{"compound": "LiInS2 (lithium thioindate)", "space_group": "R-3m", "system": "gap: G0W0", "method": "r2SCAN with the gap of G₀W₀@r2SCAN, with independent particles", "highest principal long-wave refractive index": 2.41, "energy of the single oscillator that stands for its dispersion [eV]": 6.9}
{"compound": "Al5La3O12 garnet", "method": "HSE06", "calculated band gap [eV]": 5.20}
{"compound": "Ag2Te17", "space_group": "C2", "method": "HSE06", "calculated least direct gap [eV]": 0.90}
{"compound": "Hf4Ga4Lu4Cs2O21", "space_group": "P3", "method": "r2SCANh", "remark": "without LO-TO splitting", "highest zone-center phonon [cm-1]": 703}
{"compound": "Be2ZnN2", "space_group": "Cmc21", "method": "r2SCAN", "magnetic moment [μB/atom]": 0.00}
{"compound": "ZnSi2PN5", "space_group": "P21", "method": "r2SCAN", "formation energy [eV/atom]": -0.80}
{"compound": "SnZn3Li2N4", "space_group": "I-42m", "method": "ensemble Monte Carlo (on r2SCAN's valleys corrected by HSE06)", "maximum drift velocity of electrons [10⁷ cm/s]": 3.22, "field at which electrons reach 90% of their maximum velocity [kV/cm]": 70, "electron mobility along the field by Monte Carlo [cm²/(V s)]": 1800, "mean velocity of electrons over their first 50 nm at 300 kV/cm [10⁷ cm/s]": 4.48}
{"compound": "CrO2 (chromium dioxide)", "space_group": "P-31m", "method": "r2SCAN+U", "shear modulus [GPa]": 120, "Young's modulus [GPa]": 304}
{"compound": "GaAl3As4", "space_group": "Pmn21", "method": "r2SCAN+rVV10", "magnetic moment [μB/atom]": 0.00}
{"compound": "HfBe4N4", "space_group": "I4/m", "method": "r2SCAN", "bulk modulus [GPa]": 238}
{"compound": "AlOs4Zr3", "space_group": "R-3m", "method": "r2SCAN", "bulk modulus [GPa]": 225}
{"compound": "AlCdSiAs3", "space_group": "Cc", "method": "r2SCAN", "shear modulus [GPa]": 38, "Young's modulus [GPa]": 96}